Cr4Mn3PbO12 (Im-3) | PBE+U | volume 11 Å³/atom
ZnZrP (P-62m), -1.2% axial strain in the [0001] direction | PBEsol | volume 15 Å³/atom